DFT results

When CCCH2CH2CH(O)CO* dissociation into CCCH2CH2CHO* and CO* on Ir(100) is calculated with optB88-vdW//rev-vdW-DF2 (remark: not checked against measurements), the ΔE_r (each adsorbed species calculated separately) is -1.02 eV.

When Rh(100): cyclo[CH2CHCHCH2CHCHCHCH]* → cyclo[CH2CHCHCHCHCHCHCH]* + H* is calculated with RPBE//rev-vdW-DF2 (remark: not checked against measurements), the ΔE_r (each adsorbed species calculated separately) is -0.44 eV.